| Crystal | Space group | System | Theory | Surface energy per unit area [J m⁻²] |
|---|---|---|---|---|
| Cs3RbPtTe | Pmc21 | (110) surface | r2SCAN+rVV10 | 0.27 |
| AcSnGe | Cmcm | (131) surface | LDA | 0.73 |